Calculated properties

r2SCAN predicts that GeSe8Ti4 [R-3m, rhombohedral] has a resistivity times mean free path along worst axis of 217 ×10⁻¹⁶ Ω m² and a spin polarisation of current of 71 %.

r2SCAN+rVV10 gives CoCs5O2Te [P4/mmm, tetragonal] a field gradient Vzz (Co) of 1.92 ×10²¹ V/m², a field gradient's asymmetry (Co) of 0.00, a quadrupole coupling size (Co) of 19.5 MHz, a highest NQR line (Co) of 4.18 MHz, a field gradient Vzz (O) of 0.85 ×10²¹ V/m² and a field gradient's asymmetry (O) of 0.00.

HSE06 gives La4Ti5Si4O22 [C2/m] a sizes of the largest moments within atomic spheres (Ti) of 0.70 μB.

r2SCAN gives La3Ni2Pt2Ge4 [Immm] a reflectance (450 nm) of 43 %, a reflectance (550 nm) of 37 %, a reflectance (633 nm) of 41 % and a reflectance (650 nm) of 42 %.

r2SCAN gives MnTi3 [Immm, orthorhombic] a mean Bader basin volume (Ti) of 13.2 Å³ and a mean Bader basin volume (Mn) of 20.9 Å³.

r2SCAN predicts that ordered YGa4.5Al0.5 [P4/mmm, tetragonal] has a plasma frequency of 5.89 eV, a rms Fermi velocity of 8.02 ×10⁵ m/s, a resistivity times mean free path of 12.4 ×10⁻¹⁶ Ω m², a lowest plasma frequency of 5.21 eV, a highest plasma frequency of 6.21 eV and a resistivity times mean free path along best axis of 11.7 ×10⁻¹⁶ Ω m².

r2SCAN predicts that WIr [P4/mmm] has a resistivity times mean free path along worst axis of 10.2 ×10⁻¹⁶ Ω m².

r2SCAN+rVV10 predicts that C10H13N3O3 [P-1, triclinic] has an electrons per atom (filled shells, N 2p) of 3.1 and a band centre from the valence band top (filled shells, N 2p) of -6.36 eV.